Calculated properties

Crystal, Space group, Functional, Result
TlMnSeF2, P4/mmm, DFT (r2SCAN), interband ε2 (3 eV) 1.5; interband ε2 (5 eV) 4.0
Rb3HI2, P-3m1, r²SCAN+rVV10, energy above hull 38 meV/atom; cohesive energy 2.48 eV/atom; density 3.44 g/cm³; formation energy with spin-orbit coupling -1.186 eV/atom
Mg5Ag2In2, Cmce, DFT (r2SCAN), "electrons per atom (filled shells, Ag 4d) 9.9; band centre from the Fermi level (filled shells, Ag 4d) -5.51 eV; electrons per atom (filled shells, In 5s) 1.7; band centre from the Fermi level (filled shells, In 5s) -5.29 eV; electrons per atom (filled shells, In 5p) 3.0; band centre from the Fermi level (filled shells, In 5p) -2.24 eV"
C40 vanadium disilicide, -, DFT (r2SCAN), mean interband ε2 from 800 to 2500 nm 16
Nb3CSe3, P2_1/m, DFT (r2SCAN), volume 18 Å³ per atom
Ti4TaN4, I4/m, DFT (r2SCAN), resistivity times mean free path along worst axis 23.4 ×10⁻¹⁶ Ω m²
C13H9FN4O4, P-1, r²SCAN+rVV10, hole mass (at 16° from the normal to the bc plane) 1.8 m_e; hole mass (at 12° from b) 7.5 m_e; hole mass (at 2° from the normal to the ab plane) 31 m_e
Bi2ZnSnO6, P21/c, DFT (r2SCAN), mean electron effective mass 0.89 electron masses
K2LiIrF6, Fm-3m, DFT (r2SCAN), elastic constant (C11) 89.1 GPa; elastic constant (C12) 40.2 GPa; elastic constant (C44) 24.9 GPa
RbSrDyCl6, P-31c, r²SCAN+rVV10 shifted to the HSE06 gap, refractive index at long wavelengths 1.61; electronic permittivity 2.60; refractive index at 589 nm 1.63; birefringence at long wavelengths 0.016; birefringence at 589 nm 0.017; Abbe number 45
Hf4IrGa3, Pmm2, DFT (r2SCAN), mean Bader basin volume (Hf) 15.2 Å³; mean Bader basin volume (Ir) 25.6 Å³; mean Bader basin volume (Ga) 20.4 Å³
C10H11NO4, P-1, r²SCAN+rVV10, electron mass (at 13° from [1−10]) 11 m_e; electron mass (at 27° from [111]) 23 m_e; electron mass (at 13° from [11−1]) 35 m_e